crystal	space group	functional	heat of formation [eV/atom]
TiVPd10	C2/m, no. 12	BEEF-vdW	-0.31